Calculated properties

According to DD-r2SCAN, S on a lattice site next to an interstitial F atom in c-Si (overall spin moment 0 μB when the defect charge is +1, 1 μB when it is 0) (remark: it has rearranged away from the named sites; from an extrapolated curve; such barriers missed their lab check, and real ones can be far lower) has a classical electron-capture energy barrier from the crossing of the configuration-coordinate curves, initial charge +1 of 0.17 eV.
According to PBEsol on r2SCAN geometries, vacancy-assisted Cu migration in NiSi2 [Fm-3m, no. 225] (substitutional on the Si site, paired with V_Si) (remark: the same calculation in r2SCAN missed its lab check) has a Q at fixed vacancy concentration of 1.75 eV.
At the PBEsol on HSE06 geometries level, a La dopant on a Zr site next to a N dopant on an O site in monoclinic ZrO2 (charge -1, spin 1/2, on the O site with 4 Zr at a mean 2.21 Å, about C1 symmetry, nucleus: Zr with 6 O at 2.05 to 2.36 Å and 1 N at 2.19 Å, 2.19 Å from the atom with the most spin) (remark: this charge is never the stable one; the isotropic part is numerically unsure by about 3 MHz; the isotropic part lacks core polarization) shows an a_iso(⁹¹Zr) of 9.86 MHz.
At the ωB97X-D3(BJ) level, the bimolecular gas-phase exchange NbF5 + SiCl(CH3)3 → NbClF4 + SiF(CH3)3 shows a Nb–F interatomic distance for the bond that reacts in the first reactant of 1.87 Å, a Mayer bond order in reactant 1 of the Nb–F bond involved in the reaction of 0.93, a q_Hirshfeld(Nb) in the first reactant of 1.16 e, a length of the reacting Si–Cl bond in the second reactant of 2.08 Å, a Mayer bond order of the second reactant's reacting silicon–chlorine bond of 1.09 and a Hirshfeld atomic charge q(Si) in the second reactant of 0.39 e.
According to r2SCAN, a P antisite on the In site next to a P antisite on the In site in zinc blende InP [F-43m, no. 216] (C1-symmetric defect with net charge -2) (remark: further local modes may be missing) has a mean distance from P to 3 P neighbours (for one of the defect's two P, 64-site cell, one k-point) of 2.179 Å, a mean distance from P to 2 P neighbours (for the other of the defect's two P, 64-site cell, one k-point) of 2.190 Å and a net spin magnetic moment of 0 Bohr magnetons.
According to RPBE//rev-vdW-DF2, the reaction Mo((CH3)3CN)2Cl2* → Mo((CH3)3CN)Cl2* + (CH3)3CN* on Mo(110) precovered with 14.3 Zn per nm² (1.75 nm² cell) (remark: an adsorbed state may be short-lived; the barrier may be far too high, as the top wasn't joined to the reactant; no saddle, as the path falls straight to the products; the reactant is unbound in this method, so this means little) has an energy barrier of the proposed pathway from the adsorbed reactant of 1.26 eV.
According to HSE06 ΔSCF on r2SCAN+rVV10 geometries, a surface Hf atom (bonded to 6 O, and to Cl of the adsorbate; 1.1 Å below the adsorbate-free surface's top heavy atom) beside intact adsorbed BCl3 on bare m-HfO2(001) surface (adsorption density 0.95 nm⁻²) (remark: its lab check passed, but had no case like this; the surface is metastable, as it has a lower form; at best metastable, as a reacted form is lower; a bond of the surface opens; less sure for a transition metal in a compound) has an EB(Hf 4f7/2) − EB(substrate Hf 4f7/2) of -0.26 eV.
At the r2SCAN level, a single Co interstitial in amorphous SiO2 containing one OH group for every six Si atoms (q = +3, midgap Fermi level, mean over the most stable site in each supercell) (remark: not checked against measurements; the glass is a bond-switching model; charge or spin leaves the guest in some cells) shows an E_sol (ref. bulk Co) of 7.60 eV and a solution energy relative to an isolated Co atom of 2.98 eV.
According to binary-encounter-Bethe (BEB) theory on G0W0 levels//ωB97X-D3(BJ), gaseous SiHCl2Br (name: bromodichlorosilane) (remark: not checked against measurements) has a σ_ion (total, electron impact, 100 eV) of 13.1 Å², a σ_ion (total, electron impact, 200 eV) of 9.95 Å², a σ_ion (total, electron impact, 500 eV) of 5.61 Å² and a σ_ion (total, electron impact, 1000 eV) of 3.34 Å².
According to r2SCAN-D4//ωB97X-D3(BJ), the gas-phase oxidative addition RhCl(CO) + H2S → RhH(SH)Cl(CO) (remark: the same calculation in ωB97M-V missed its lab check on activation energies) has an enthalpic barrier at 298 K from infinitely separated reactants along the singlet reaction path of -116.3 kJ/mol.
At the r2SCAN level, an O atom (bonded to 3 Ga; 2.70 Å from the defect) at an O vacancy holding two H (charge +2; as one H on metal and a hydroxyl; the missing O was bonded to 3 Ga; nearest metals Ga at 1.8 Å, Ga at 2.0 Å, Ga at 2.2 Å, Ga at 3.1 Å and Zn at 3.6 Å) in gallium zinc oxide (amorphous, 5 Ga per 1 Zn) (remark: such values missed their lab check; a learned potential made the glass) shows a ¹⁷O QCC (C_Q) of 4.71 MHz and an electric-field-gradient (EFG) asymmetry η of 0.63.
At the r2SCAN on r2SCAN+rVV10 geometries level, an N atom (in C12H31MoN4, which has no bond to the surface; bonded to C and Mo; one of 2 alike) of reacted Mo(NtBu)2(NMe2)2 (turned into C12H31MoN4 (with H from the slab, with no bond to the surface)) on H-covered Ru(0001) (θ = 1 ML, fcc sites) (adsorption density 0.63 nm⁻²) (remark: other products may be lower; a charge-transfer final state, so the main line may lie higher) shows a final-state Bader charge of N, including the core-hole charge of -1.14 e and an adsorbate's uptake of Bader electrons in response to core ionisation (overstates the charge transfer) of 0.83.
According to r2SCAN+rVV10, the band of the antisymmetric Si-H stretch of SiH3 bonded to Si (one mode per cell) at the reacting site after the step SiH4(g) → SiH3* + H* (at the two atoms of one dimer (bare Si and bare Si)) on clean Si0.5Ge0.5(001)-2×1 slab (cell area 2.5 nm²) (remark: not checked against measurements; the product may have lower forms) has an integrated IR absorption intensity per cell, polarised along the surface normal of 1.7 km/mol.
At the HSE06 level, monoclinic (P21/c) HfO2 with La on 6.25% of the cation sites and compensating vacancies on 1.56% of the O sites, with the dopants filling adjacent cation planes in turn, normal to the polar phase's b axis (stress-free, Hf30La2O63 cell) shows a mean static dielectric constant at fixed strain of 17.9, a lowest principal static dielectric constant at constant strain of 15.4, an intermediate principal low-frequency dielectric constant at constant strain, ionic plus electronic of 18.7 and an ε_max^S (static, largest principal value) of 19.7.
According to r2SCAN+rVV10, the removal of one surface atom as AlF3(g) on initially bare α-Al2O3(1-102), after adsorbing 8.2 HF per nm² (1.22 nm² cell) (remark: not checked against measurements; an upper bound) has a ΔE_removal at the most favorable site found, with any ligands drawn from the surface of 5.24 eV.
At the RPBE//rev-vdW-DF2 level, the dissociation of adsorbed CH3CH2OH to adsorbed CH2CH2OH and H on Ir(111) with 3.1 preadsorbed acetylacetonate ligands per nm² (1.61 nm² cell, acac: acetylacetonate) (remark: the layer has a lower arrangement that the search missed; the layer rearranges into a higher form than its reference, and a lower one may exist; the search may have missed a lower arrangement of the layer) shows a transition-state energy referenced to the vapor-phase reactant of 2.41 eV.
According to RPBE-D3(0) on r2SCAN+rVV10 geometries, a lone H atom on free-standing graphene with a 90°-rotated C-C bond (Stone-Wales defect) (permeation TS) (remark: bonds of the sheet break open) has a net magnetic moment of 1 Bohr magnetons.
According to binary-encounter-Bethe (BEB) theory on G0W0 levels//ωB97X-D3(BJ), gaseous Ge(vinyl) (name: vinylgermanium) (remark: not checked against measurements) has an electron-impact ionization rate constant (Maxwellian EEDF, Te = 2 eV) of 1e-15 m³/s, an electron-impact ionization rate constant (Maxwellian EEDF, Te = 3 eV) of 5.1e-15 m³/s, an electron-impact ionization rate constant (Maxwellian EEDF, Te = 5 eV) of 2.3e-14 m³/s and an electron-impact ionization rate constant (Maxwellian EEDF, Te = 10 eV) of 8.9e-14 m³/s.
According to RPBE ΔSCF on r2SCAN+rVV10 geometries, a Cl atom (bonded to Ta, and to Ta of the surface; one of 4 alike) of intact adsorbed TaCl5 on clean c-TaN(100) with a distorted structure (adsorption density 0.65 nm⁻²) (remark: not checked against measurements; the thin slab distorts; the surface is metastable, as it has a lower form; the slab is probably too thin, so it may be 0.4 eV off) has a ΔEB(Cl 2p3/2) + Φ(adsorbate-free surface), relative to the average over 5 Cl bonded to Ta in gaseous TaCl5 of -3.24 eV.
According to r2SCAN, N on Si's site near the interface of pseudomorphic Si0.75Ge0.25 on Si(001) (7.9 Å into the Si0.75Ge0.25 from interface 1, at a site bonded to 1 Ge + 3 Si, Fermi level at the VBM of Si0.75Ge0.25, against N2 molecules and Si) (remark: one site in one model; not checked against measurements) has a formation energy (q = +1) of 1.47 eV, a formation energy (q = 0) of 1.36 eV and a formation energy (q = -1) of 1.71 eV.
According to ωB97M-V/C-PCM//B3LYP-D4, aq. Br2 oxidation of InCl2(H2O)-NH2 (In-N bond, InN cluster model) (3 extra explicit H2O, [etchant] = 1 M, multistep oxidation pathway) (remark: this method missed its lab check; includes the metal's uptake of water; the metal may hold too few waters) has a product-complex free energy at 25 °C, referenced to the free reactants of -36.4 kJ/mol.
At the r2SCAN level, a B dopant on a Ga site next to the N self-interstitial in wurtzite GaN [P63mc, no. 186] (charge -1, Cs symmetry, local vibrational mode: the highest of 10, shared by the defect's N and B) shows a change in harmonic wavenumber when the defect's boron-11 atom is replaced by boron-10 of 22.7 cm^-1, a change in harmonic vibrational frequency on ¹⁵N labelling of the ¹⁴N atom of the defect of -23.0 cm^-1 and a change in harmonic vibrational wavenumber when one ¹⁴N lying 1.48 Å from the defect's nitrogen is replaced by ¹⁵N of -2.8 cm^-1.
According to PBEsol, diffusion of Hf through the fcc Cu lattice (remark: the same calculation in r2SCAN missed its lab check) has an activation enthalpy of diffusion, including any defect formation enthalpy of 1.75 eV.
According to vdW-DF2, SiH2Cl2 adsorbed on clean tetragonal W2N(001) (β-Mo2N type) (molecularly adsorbed at 0.68 per nm²) (remark: the same calculation in r2SCAN+rVV10 missed its lab check; the surface is metastable, as it has a lower form; at best metastable, as a reacted form is lower in r2SCAN+rVV10) has an Ead (negative values indicate attraction to the surface) of -0.55 eV.